GGA-PBE predicts that Sn₂HfGeN₄ [Cm] (uniaxial strain ∥ [100]: +0.75%) has a hole mass (harmonic mean over directions) of 0.590 m_e, an energy relative to the unstrained cell of 0.354 meV/atom and a uniaxial stress, positive in tension of 1.072 GPa. LAK gives thorutite (thorium titanate) (uniaxial strain ∥ [001]: +1%) a hole mass (harmonic mean over directions) of 1.364 m_e. rev-vdW-DF2 predicts that InS [C2/m] has a hole mass (harmonic mean over directions) of 0.312 m_e. GGA-PBEsol predicts that a two-dimensional (2D) nanosheet of GaSe (gallium(II) selenide) (remark: doubtful) has a hole mass (harmonic mean over directions) of 3.822 m_e.